Simulation summary

W4B3C3 (space group C2/m), 2 + 2 superlattice; PET-OMat-S (machine-learned potential); volume: 10 Å³ per atom
intermetallic TiNb (space group P6̄m2), 1 + 1 superlattice; r2SCAN+rVV10; volume: 18 Å³ per atom
LiLa2AuO2Te2 (space group P-4m2); MACE-MPA-0+D3(BJ) (machine-learned potential); volume: 21 Å³ per atom
intermetallic BaSrCaMg (space group Pm), 2 + 2 superlattice; GGA-PBEsol; volume: 43 Å³ per atom